Computed values

α-PbF₂ in Pnma, #62; G0W0 from r2SCAN (with r2SCAN's spin-orbit coupling added); calculated least direct gap by G0W0 with spin-orbit coupling: 6.69 eV; calculated excess of the least direct gap over the band gap by G0W0 with spin-orbit coupling: 0.27 eV
CoBi₃ in P-3m1, #164; r2SCAN+rVV10; density: 9.79 g/cm³; energy above competing phases: 121 meV/atom; cohesive energy: 3.04 eV/atom; states at Fermi level: 0.39 per eV per atom